Calculated properties

According to PET-OMAD-S (machine-learned potential), CaP4 (space group P2_1/c) has an incompressibility of 50 GPa.

According to DFT-HSE06, Ti2MoSn (space group P4/mmm) has an incompressibility of 156 GPa.

At the MACE-MPA-0+D3(BJ) (machine-learned potential) level, Lu2SSeH2 (space group P-3m1) shows an incompressibility of 99 GPa.

According to DFT-HSE06, YRuSi (space group P4/nmm) has an incompressibility of 111 GPa.